Calculated properties

- TlBi2O4Br (P4/mmm): r2SCAN shifted to the HSE06 gap real part of the refractive index at 589 nm with the electric field perpendicular to c 2.51, RI at 589 nm (along c) 2.40
- Ga2TeSe2 (I4_1md): r2SCAN+rVV10 effective mass of electrons 0.40 m₀
- ordered Mg0.5Zn0.5SiP2 (I-4): DFT-r2SCAN convex hull distance ΔE_hull 16 meV/atom, cohesive energy Ec 3.71 eV per atom, density 2.81 g/cc
- CsRbTl2Br8 (I-4): r2SCAN+rVV10 hydrostatic pressure coefficient of the energy gap -21.0 meV/GPa, theoretical band-gap deformation potential dE_g/d ln V 0.27 eV, theoretical volume deformation potential of the minimum direct band gap 0.27 eV, bulk modulus under hydrostatic loading 12.7 GPa
- C4H10Cl3N2O2U (P-1): r2SCAN+rVV10 electron DOS effective mass 12 m₀, effective conduction band density of states (300 K) 9.9e+20 cm^-3, separation between the lowest conduction band and the next one of the same spin 0.11 eV, valence-band density-of-states effective mass 22 m₀, effective density of states in the valence band at 300 K 2.6e+21 cm^-3, VB1–VB2 splitting in the spin channel of the VBM 0.00 eV
- strontium fluorapatite (Sr5(PO4)3F): DFT-r2SCAN compression modulus 84 GPa
- UIn3 (Pm-3m): DFT-r2SCAN interband ε2 at 0.5 eV 17, interband ε2 at 0.75 eV 23, interband ε2 at 1 eV 38, interband ε2 at 1.25 eV 31, interband ε2 at 1.5 eV 35, interband ε2 at 2 eV 33
- La2Pt3AgAs4 (P-4m2): DFT-r2SCAN real permittivity ε′ at 633 nm 5.5, optical dielectric constant (imaginary part, 633 nm) 14